First-principles data

[r2SCAN meta-GGA] antimony arsenide (space group Pnma): net magnetization = 0.0 Bohr magnetons per atom
[r2SCAN meta-GGA] Cs₂EuO₂ (space group P3̄m1) (remark: the magnetic order is undecided): net magnetization = 1.3 Bohr magnetons per atom
[r2SCAN+U] GeV₂O₄ (space group Fd3̄m): net magnetization = 0.0 Bohr magnetons per atom
[r2SCAN+rVV10] InGaSe₃ (space group Cc): net magnetization = 0.0 Bohr magnetons per atom
[r2SCAN+U] LuCuO₃ (space group P6₁22): net magnetization = 0.0 Bohr magnetons per atom
[DFT (PBEsol)] Ca₂Fe₃RhAs₄ (space group P4₂/mcm): net magnetization = 0.0 Bohr magnetons per atom
[r2SCAN meta-GGA] K₃TlP₂ (space group Ibam): net magnetization = 0.0 Bohr magnetons per atom
[r2SCAN meta-GGA] Fe₂SbTe (space group P6̄m2): net magnetization = 0.0 Bohr magnetons per atom